optB88-vdW//rev-vdW-DF2 run on an adlayer of atomic F on Al-terminated Ni2Al3(10-11), 1.21 nm² cell (remark: not checked against measurements; the surface itself rearranges; may be far too high, as forms that rebuild the surface were set aside) finished: ΔEf per adsorbate at 19.0 nm^-2 vs. F2(g), mean = -4.50 eV, ΔEf per adsorbate at 19.9 nm^-2 vs. F2(g), mean = -4.45 eV